DFT results

crystal  symmetry  case  theory  remark  result
binding of CH3O3S⁻ to [Ti(OH)4(H2O)2] in water with uptake of one H⁺ to form [Ti(CH3O3S)(OH)3(H2O)2] and H2O  -  ligand, in any protonation state: methanesulfonate  ωB97M-V/SMD//B3LYP-D4 with no outer waters and a literature proton hydration energy  not checked against measurements, and ωB97M-V/SMD's mean absolute error on binding constants is 8.1 log units  log_10 K (25 °C) 4.8; standard Gibbs free energy change for the reaction at 25 °C -27.4 kJ/mol
clean TiN(100) versus amorphous Al2O3 with a surface OH density of 7.2 per nm²  -  initial uptake of MoO2Cl2 after the inhibitor butyltrihydroxysilane (100 Pa; a full layer wherever it stays), P_prec = 10 Pa  transition-state theory on rev-vdW-DF2//r2SCAN+rVV10 (no better than guessing on published processes)  this method missed its lab check on sticking probabilities; first steps on ideal surfaces, not a film's selectivity; one patch of a glass that a learned potential made; the limits are for a further step that takes 1 s or no time; the slab has a lower form; this approach missed its lab check on selectivity; uptake on Al2O3 may be too high; uptake on TiN(100) is rough  lower limit of lg(r_TiN(100)/r_Al2O3) at 250 °C -34.5; upper end of the estimated range of log10 of the TiN(100)-to-Al2O3 uptake rate ratio at 250 °C -22.1
CH3CH* + O* -> CH3C* + OH* on Ru (10-15)  -  -  r2SCAN+rVV10//rev-vdW-DF2  the same calculation in rev-vdW-DF2 missed its lab check  ETS − EIS, with the reactants adsorbed separately as the initial state 1.49 eV
unpassivated, adsorbate-free Si(001) surface, 2×1  -  reaction Si2H6(g) → Si2H5* + H* (dissociative adsorption; Si2H5 goes to the Ge atom and H to the Si atom) at the two atoms of one dimer (bare Si and bare Ge), 2.36 nm² surface cell  r2SCAN+rVV10  this method missed its lab check on barriers  activation barrier relative to the adsorbed state 0.30 eV; ETS − E(separated reactants) -0.38 eV; activation energy of the reverse reaction 1.85 eV; energetic span of the reaction path (largest rise from any state to a later one) 0.30 eV
bilayer of WSSe (Se-W-S from the bottom) on MoSSe (Se-Mo-S from the bottom) in AbA CbC stacking  -  sites labeled bottom to top, uppercase for anions and lowercase for cations, strained to the same lattice parameter  rev-vdW-DF2  not checked against measurements; sensitive to the choice of valence shells  ΔE_tot w.r.t. AbA BaB stacking 21.32 meV per unit cell; interlayer distance between facing atomic planes 3.179 Å
MnCl2(10-14)  -  reaction Mn* + 2 Cl* + Hacac(g) → Mn vacancy + MnCl(acac)(g) + HCl(g) at a top Mn atom (originally bonded to 5 Cl), 1.58 nm² cell  HSE06-D3(BJ)//r2SCAN+rVV10  r2SCAN+rVV10 missed its lab check on which materials etch  ΔE_rxn per atom removed (overall reaction) 2.88 eV
bare MgO(100) surface  -  reaction Mg(OCH3)* + CH3OH(g) → Mg(OCH3)2* + H* (on O) at a top Mg atom (originally bonded to 5 O), 1.41 nm² surface cell  rev-vdW-DF2//r2SCAN+rVV10  not checked against measurements; a state may be metastable  ligand-uptake reaction energy -1.36 eV
InAl7N8  Cm  Zr on In's site, an ordered alloy, with the pure elements as reservoirs  r2SCAN with HSE06 band edges  not checked against measurements  formation energy with the Fermi level at midgap -3.21 eV; defect charge state q (EF at midgap) 1 e
Ga vacancy near the interface of Al2O3 on GaN(0001)  -  in GaN, 1.6 Å from interface 2 (GaN (000-1), N face, against Al2O3), 4 N neighbours  r²SCAN  one site in one model; not converged with the cell's size; the same calculation in HSE06 missed its lab check  defect effective U parameter centered on charge state -2 0.62 eV
Mo_3 on one layer of hexagonal BN (h-BN)  -  lowest-energy structure found, unreacted with the surface  rev-vdW-DF2  the same calculation in r2SCAN+rVV10 missed its lab check  Eb/n relative to isolated adatoms (positive = attractive) 2.56 eV; energy required to detach a single atom from the cluster onto the bare surface as an isolated adatom 3.28 eV; formation energy per metal atom (reference: bulk metal) 3.94 eV; average energy per atom needed to remove all atoms of the cluster from the surface to vacuum as free atoms 2.81 eV
InGaZnO4 (amorphous, low density, 5.24 g/cm³)  -  Zn atom (bonded to 5 O at 1.93 to 2.39 Å), non-defective cell, melt-quench realization 2  r²SCAN  such values missed their lab check; a learned potential made the glass  electric quadrupole interaction constant C_Q(⁶⁷Zn) -24.5 MHz; quadrupolar asymmetry parameter ηQ 0.84
near-interfacial oxygen vacancy in the HfO2/Si(001) system  -  3.2 Å inside the a-HfO2 layer, measured from interface 2 at the lower Si (001) face, site with 3 Hf neighbours  HSE06  one site in one model; this method missed its lab check  177Hf isotropic hyperfine interaction at the main spin-bearing atom, charge state +1 208.7 MHz
aqueous conversion of [Sn(C2H4O7P2)(H2O)2]²⁻ (distorted seesaw, singlet, ligand bound by 2 phosphoryl O, protonated at alcohol O) to [Sn(C2H4O7P2)]²⁻ (trigonal pyramidal, singlet, ligand bound by 1 alcohol O and 2 phosphoryl O, protonated at phosphoryl O)  -  balanced by liquid water; ligand, in any protonation state: 1-hydroxyethane-1,1-diphosphonate  PBE0-D3(BJ)/SMD//B3LYP-D4 with no outer waters  not checked against measurements  ΔG°(25 °C) -15.8 kJ/mol
MoOCl2(ads) on Mo(110)  -  -  r2SCAN+rVV10//rev-vdW-DF2  the same calculation in rev-vdW-DF2 missed its lab check on binding energies; some starts fell apart, so it may be short-lived  harmonic Gibbs free energy of adsorption at 10 Pa and 200 °C -3.77 eV; harmonic Gibbs free energy of adsorption at 10 Pa and 300 °C -3.48 eV; harmonic Gibbs free energy of adsorption at 10 Pa and 400 °C -3.19 eV
hydroxylated α-cristobalite SiO2(101) with 4.9 single silanols per nm²  -  reaction O-H* + HfCp(NMe2)3 → O-Hf(C5H5)(NMe2)2* + HNMe2 (first ligand exchange), 1.63 nm² surface cell  RPBE//r2SCAN+rVV10  r2SCAN+rVV10 missed its lab check on barriers; a lower path may exist  activation barrier relative to the adsorbed state 0.02 eV; ETS − E(separated reactants) 0.21 eV; Ea,rev (from adsorbed products) 0.35 eV; Ea,overall incl. desorption (largest energy increase from any state to a later one) 0.21 eV
fluorinated ZnO(10-10) in the wurtzite structure, 11.9×10¹⁴ F/cm²  -  reaction Zn(OCH3)2* → Zn vacancy + Zn(OCH3)2(g) at a top Zn atom (originally bonded to 4 F and 1 O), 1.34 nm² surface cell  rev-vdW-DF2//r2SCAN+rVV10  not checked against measurements; the surface is metastable, as it has a lower form  E_des(etch product) 2.92 eV
gaseous SnHI3⁺  -  doublet, cation of: hydridotriiodotin  ωB97X-D3(BJ)  -  Sn partial atomic charge (Hirshfeld) 0.46 e; H partial atomic charge (Hirshfeld) 0.01 e; lowest Hirshfeld (stockholder) charge at any one iodine centre 0.10 e; most positive Hirshfeld charge on a single I atom 0.22 e; Hirshfeld ρs(Sn) 0.01; Hirshfeld ρs(H) 0.00
pseudomorphically strained Cu thin film on face-centered cubic Co(111)  -  -  r2SCAN+rVV10  -  biaxial misfit strain relative to the film's own fcc (111) plane (tensile positive) -1.6 %
CH3C(CH3)NH(ads) → CH3C(CH3)N(ads) + H(ads) on ε-TaN(10-11) (N termination)  -  -  optB88-vdW//rev-vdW-DF2  the same calculation in rev-vdW-DF2 missed its lab check  activation barrier relative to the adsorbed reactant 1.43 eV; transition-state energy relative to the gas-phase reactant -1.58 eV
reaction SiCH3(a) → CH3(a) + Si(a) on Mo3Si(110) (Si termination)  -  -  harmonic transition-state theory on RPBE//rev-vdW-DF2  -  log10(k1/s⁻¹), forward step, T = 200 °C 0.0; log10(k1/s⁻¹), forward step, T = 300 °C 2.2; log10(k1/s⁻¹), forward step, T = 400 °C 3.7; log10 of the backward rate constant in site⁻¹ s⁻¹ at 300 °C and unit coverages 4.1
gas-phase conversion of MoCl5 to Mo(SiHCl2)Cl4 via silylation by SiH2Cl2 with release of HCl  -  -  ωB97X-D3(BJ)  -  first reactant's reacting Mo–Cl bond length 2.28 Å; Mayer bond order of the reacting Mo-Cl bond in the first reactant 1.13; Hirshfeld charge q_Mo in reactant 1 0.65 e; d(H–Si) of the reacting bond in the second reactant 1.47 Å; Mayer's bond order for the reacting hydrogen-silicon bond in the second-listed reactant 0.94
4H-silicon carbide  -  point defect O_i  DD-RSH-CAM  -  d_min(O–C), q = 0 1.40 Å; d_min(O–Si), q = -2 1.77 Å
second transition state in the aqueous cleavage of the Si-N bond of Si(OSiH3)2(NH2)-NHSiH3 (a cluster model of silicon oxynitride) by water (helped by H3PO4)  -  3 further explicit waters, etchant at 1 mol/L, associative path; at this point: H transfer  ωB97M-V/SMD//B3LYP-D4  -  Si-N WBO (bond to leaving group) 0.63; intrinsic atomic orbital partial charge on the central silicon atom 1.82 e; IAO partial charge of the leaving nitrogen atom -1.06 e
CuAl2  I4/mcm  jump of one host Al atom into a neighboring Al vacancy, 2.7 Å jump with fractional vector -0.32, -0.32, 0  r2SCAN + a wind-force scattering model  this method missed its lab check  wind effective charge–resistivity product K for current along the hop direction (negative if the atom is pushed with the electrons) -54 μΩ-cm
a-HfO2 with an OH site density of 6.7 sites/nm²  -  reaction O-H* + HfCp2Cl2 → O-Hf(C5H5)2Cl* + HCl (HfCp2Cl2 = dichlorobis(cyclopentadienyl)hafnium) at a full inhibitor layer of acetylacetone (enol) (bound by Hacac + OH* → C5H7O2* + H2O; 3.3 per nm²), less one molecule per cell,, supercell area 1.19 nm², p_gas = 10 Pa  transition-state theory on optB88-vdW//r2SCAN+rVV10  not checked against measurements; a higher saddle may lie on the way; a spectator ligand has slipped on or left its metal; from a constrained structure, not a true saddle; one patch of a glass that a learned potential made; the true top may be higher; with estimated vibrations  base-10 logarithm of the per-site net rate in s⁻¹ at 150 °C, assuming no competing reactions -27.6; base-10 logarithm of the per-site net rate in s⁻¹ at 250 °C, assuming no competing reactions -22.4; base-10 logarithm of the per-site net rate in s⁻¹ at 350 °C, assuming no competing reactions -18.8
the aqueous cleavage of the Si-C bond of Si(OH)3-CH2SiH3 (a cluster model of SiC or SiCO) by HF with H3O⁺  -  3 further explicit waters, etchant at 1 mol/L, its parts already together, an alternative to the lowest path found, direct path with no adduct  r2SCAN-D4/SMD//B3LYP-D4  this method missed its lab check  overall free-energy barrier ΔG‡ (25 °C, largest climb from the reactants or any earlier minimum) 134.8 kJ/mol
tetragonal (P42/nmc) HfO2 with Gd on 6.25% of the cation sites, Si on 3.12% of the cation sites and compensating vacancies on 1.56% of the O sites  -  stress-free, one quasi-random Hf29Gd2SiO63 cell  r2SCAN+rVV10  not checked against measurements; the tetragonal cell is distorted, and is tetragonal only on average  shortest lattice parameter of the pseudocubic cell 5.075 Å; intermediate-length cell edge in the pseudocubic setting 5.108 Å; largest of the three pseudocubic cell lengths 5.162 Å
HfMo2  Fd-3m  -  TASK  not checked against measurements  areal ballistic conductance for transport normal to the (001) plane 0.611 ×10¹⁵ S/m²; areal ballistic conductance for transport normal to the (110) plane 0.618 ×10¹⁵ S/m²; areal ballistic conductance for transport normal to the (111) plane 0.603 ×10¹⁵ S/m²; average Sharvin conductance per unit area over all plane orientations 0.616 ×10¹⁵ S/m²
the Y vacancy on Si/Y-terminated CrB-type YSi(001)  -  ideal cut  GGA-PBEsol  the same calculation in r2SCAN missed its lab check on pure metals' adatoms; this ideal face wouldn't be stable in equilibrium  barrier height for migration along the [100] direction 1.72 eV; total activation energy of diffusion (E_form + E_mig) in the [100] direction, stoichiometric crystal at 300 °C 2.84 eV
third transition state in the aqueous oxidation of the Ge-Si bond of Ge(SiH3)2F-SiH3 (a cluster model of SiGe) by HO2⁻  -  3 further explicit waters, etchant at 1 mol/L, multistep oxidation; at this point: Ge-O forms and O-O breaks  B3LYP-D4/C-PCM  -  Ge–Si_LG distance (LG: leaving group) 4.696 Å; imaginary frequency magnitude 406 cm-1; length of the partially formed Ge-O bond 2.663 Å; entering group–reaction centre–leaving group angle 25 deg
the aqueous conversion of [Cd(C2H3N3)(H2O)5]²⁺ (octahedral, singlet, ligand bound by 1 ring N, protonated at ring N) to [Cd(C2H3N3)(H2O)4]²⁺ (trigonal bipyramidal, singlet, ligand bound by 1 ring N, protonated at ring N)  -  balanced by liquid water; ligand, in any protonation state: 1,2,4-triazole  PBE0-D3(BJ)/SMD//B3LYP-D4 with no outer waters  not checked against measurements  ΔG°(25 °C) 3.4 kJ/mol
hafnium carbide  Fm-3m  Cu_i migration  RPBE on r2SCAN geometries  not checked against measurements  3D migration barrier 1.39 eV; highest saddle-point energy along the Cu diffusion path relative to bulk Cu 6.89 eV